Simulation summary

## a-Ga2O3/4H-SiC interface
r2SCAN with hybrid band edges results
remark: a learned potential made the glass
valence-band offset ΔEv (hole barrier): 2.56 eV
observed: the interface of SiC with Ga2O3 (amorphous): valence band offset 2.8 eV (SiC's edge is the higher, amorphous Ga2O3 with 6H-SiC, by PVD, XPS Kraut method)

## a-BeTiO3/GaN interface
r2SCAN with hybrid band edges results
remark: a learned potential made the glass
valence-band offset ΔEv (hole barrier): 1.14 eV

## a-Mg2Ta2O7/4H-SiC interface
r2SCAN with hybrid band edges results
remark: a learned potential made the glass
valence-band offset ΔEv (hole barrier): 2.54 eV

## film of Pt3Pd on a-HfO2
r2SCAN with HSE06 band edges results
remark: a learned potential made the glass; doubtful
p-type barrier height: 2.77 eV